Simulation summary

DFT (PBEsol) predicts that W substituting for Mo in Ta3Mo2Rh in P4/mmm (1 in 8) has a N(E) within ~0.4 eV of E$_{F}$ of 0.651 states/eV per atom.
DFT (PBEsol) gives a neutral Sn vacancy defect in Sr$_{2}$SnGe$_{2}$ in #127 (30 atoms per supercell) a N(E) within ~0.4 eV of E$_{F}$ of 0.509 states/eV per atom.